At the DFT-PBEsol level, a CsHO(100) slab (Pnma) (film 4.4 angstroms in thickness) shows an EA of 0.9 eV.
At the DFT-PBEsol level, Sc₅GeSe₃S₂ (Cm) shows an enthalpy of formation of -1.7 eV atom⁻¹.
At the DFT-r2SCAN level, the (11-20) surface of RbScTe2 (R-3m) (4.3 Å film) shows a VBM depth below vacuum of 5.0 eV.
According to LDA (VWN), a B19 WIr(001) slab (film 4.8 angstroms in thickness) (remark: doubtful: it includes the strain energy of another functional's geometry) has a surface energy of 2.9 J/m2.
According to DFT-r2SCAN, the (100) surface of Al5P2AsSb2 (Imm2) (8.2 Å film) has an EA of 4.1 eV.
At the OFR2 level, a vanadium atom occupying a Mn lattice site in MnRhCoGa (F4̄3m) (1/8 substitution) shows an average DOS within approximately ±0.4 eV of the Fermi level of 0.442 states/eV per atom, a spin polarization near the Fermi level of 64.94 %, a total magnetization of the cell of 30.55 μB and a max. atomic spin moment m_s of 3.238 μB.
According to r2SCAN+SOC, In substituting for Si (site 5 of 5) in PtNi3Si5 (P3m1) (1 in 20) has a ΔE_sub of 1.5 eV.
At the r2SCAN+rVV10 level, Y₆CoBr₁₀ (P1̄) (remark: doubtful: it includes the strain energy of another functional's geometry) shows an enthalpy of formation of -2.0 eV atom⁻¹.